N substituting for C in Ti3C2F [P-4m2] (12.5% N) was studied in DFT (PBEsol), where its lattice constant a equals 2.901 Å, its lattice constant c equals 7.885 Å, its mean distance from the doped site to its 6 nearest neighbours equals 2.181 Å and its change in volume per atom equals -1.579 %.
Within DFT-LDA, a nanosheet of ordered Sn₀.₇₅Si₀.₂₅S₂ is found to have an electron affinity of 5.69 eV.
monoclinic MgCdZnCuO₄ [Pm, monoclinic] was studied in DFT (PBE), where its density of states within about 0.4 eV of the Fermi level equals 0.343 states/eV per atom, its spin polarisation near the Fermi level equals -62.73 % and its largest spin moment on one atom equals 0.573 μB.
clausthalite (PbSe) was studied in DFT (PBE), where its theoretical band gap equals 0.38 eV. Experiment gives it a band gap of 0.28 eV (300 K, direct).
A neutral W monovacancy (VW) (next to 1 Ge and 9 Si) in orthorhombic ordered WGe₀.₇₅Si₁.₂₅ [Amm2, orthorhombic] (periodic cell with 24 atoms) was studied in r2SCAN+rVV10, where its density of states within about 0.4 eV of the Fermi level equals 0.201 states/eV per atom.
a (100)-oriented tetragonal CuH₂ surface [P4₂/mnm, tetragonal] (6.3-Å-thick slab) was studied in DFT-LDA, where its work function equals 5.42 eV.
Within DFT (PBEsol), Bi on the Zn site (BiZn) in orthorhombic MgZn₂Te₃ [Imm2, orthorhombic] (on 1 of 10 sublattice sites) is found to have a substitution energy of 2.06 eV.
rhombohedral CuZn [R3̄m, rhombohedral] was studied in rev-vdW-DF2, where its density of states within about 0.2 eV of the Fermi level equals 0.268 states/eV per atom and its mean Fermi velocity equals 11.77 10⁵ m/s.
Within HSE06 hybrid DFT, a nanosheet of AlP is found to have an ionization energy of 5.82 eV.
Fe on the Mo site (FeMo) (next to 6 Te) in orthorhombic ordered W₀.₂₅Mo₀.₇₅Se₀.₅Te₁.₅ [Pmm2, orthorhombic] (on 1 of 6 sublattice sites) was studied in rev-vdW-DF2, where its net spin moment of the cell equals 2 μB and its largest spin moment on one atom equals 1.840 μB.
Within DFT (PBEsol), orthorhombic AuAl [Pnma, orthorhombic] is found to have a lattice constant a of 6.181 Å, a lattice constant b of 3.527 Å, a lattice constant c of 6.292 Å, a density of 10.85 g/cm³, a mean distance to the nearest neighbour of 2.597 Å and a shortest distance between two atoms of 2.597 Å. In the lab, AuAl (distorted MnP (B31) type, P21/m) shows a density of 11 g/cm³ (X-ray density, Guinier X-ray diffraction).
A neutral Ga self-interstitial (Gaᵢ) in tetragonal ordered In₀.₅Ga₀.₅N [P4̄m2, tetragonal] (32-atom cell, μi = μi(pure element)) was studied in DFT (PBE) (remark: doubtful: it includes the strain energy of another functional's geometry), where its formation energy equals 5.93 eV.
hexagonal Cu₂SnBi [P6̄m2, hexagonal] was studied in DFT (PBEsol), where its bulk modulus equals 87 GPa.
a (100)-oriented orthorhombic Cs₂S₃ surface [Cmc2₁, orthorhombic] (15.7-Å-thick slab) was studied in DFT (PBE), where its electron affinity equals 2.76 eV.
A thin film exposing the (110) face of FeRh (thickness t ≈ 10 Å) was studied in DFT-LDA, where its density of states within about 0.2 eV of the Fermi level equals 0.968 states/eV per atom, its spin polarisation near the Fermi level equals -56.89 % and its largest spin moment on one atom equals 3.233 μB.
a (101̄0)-oriented hexagonal IrCo surface [P6₃/mmc, hexagonal] (9.2-Å-thick slab) was studied in DFT (PBE) (remark: not the ground state), where its mean distance to the nearest neighbour equals 2.556 Å, its distance between the film's outermost nuclei equals 8.056 Å and its shortest distance between two atoms equals 2.491 Å.
Within SevenNet-0 (machine-learned potential), beta-FeB [Pnma, orthorhombic] is found to have a formation energy of -0.45 eV per atom. Experiment gives it a formation enthalpy of -71.13 kJ/mol (298 K).
Within PBE+D3(BJ), As on the S site (AsS) (site 1 of 3) in trigonal ordered Hf₀.₅Zr₀.₅S₁.₅Se₀.₅ [P3m1, trigonal] (on 1 of 12 sublattice sites) is found to have a substitution energy of 2.74 eV.
trigonal Li₄SO₃ [P3m1, trigonal] was studied in DFT (PBEsol), where its density of states within about 0.4 eV of the Fermi level equals 0.068 states/eV per atom and its highest zone-centre vibration of the computed cell equals 754.5 cm⁻¹.
a (100)-oriented orthorhombic ordered Ge₀.₅Si₀.₅O₂ surface [Cmmm, orthorhombic] (9.1-Å-thick slab) was studied in DFT-LDA (remark: doubtful: it includes the strain energy of another functional's geometry), where its surface energy equals 1.72 J/m².
a (110)-oriented rock-salt LiCl surface (7.2-Å-thick slab) was studied in HSE06@PBE, where its electron affinity equals 1.41 eV.
beta-Sn was studied in r2SCAN meta-GGA, where its lattice constant a equals 5.877 Å, its lattice constant c equals 3.196 Å, its density equals 7.143 g/cm³, its mean distance to the nearest neighbour equals 3.045 Å and its shortest distance between two atoms equals 3.045 Å. When Sn (I41/amd) is measured, a = 5.832, c = 3.182 Å (tetragonal, powder, 298 K, X-ray diffraction) and the density is 7.2984 g/cm³ (293 K).
a (100)-oriented tetragonal BaAg₂As₂ surface [I4/mmm, tetragonal] (9.0-Å-thick slab) was studied in DFT (PBE) (remark: doubtful: it includes the strain energy of another functional's geometry), where its surface energy equals 0.77 J/m².
In on the Si site (InSi) (site 9 of 9) in monoclinic CSi₃ [Pm, monoclinic] (on 1 of 18 sublattice sites) was studied in DFT (PBEsol), where its lattice constant a equals 6.210 Å, its lattice constant b equals 3.369 Å, its lattice constant c equals 8.724 Å, its mean distance from the doped site to its 3 nearest neighbours equals 2.258 Å and its change in volume per atom equals 3.679 %.